ordered Sc₀.₂₅Ga₀.₂₅Al₀.₅N [Pmm2, #25] by PBEsol → compression modulus 234 GPa
MgCdSn2O6 [R3] by SevenNet-l3i5+D3(BJ) (machine-learned potential) → compression modulus 139 GPa
WMoIrCo₂Cu₃ [Pm, #6] by PET-OMat-S (machine-learned potential) → compression modulus 208 GPa
ordered Cd₀.₂₅Zn₀.₇₅O [R3m, #160] by MACE-MPA-0 (machine-learned potential) → compression modulus 113 GPa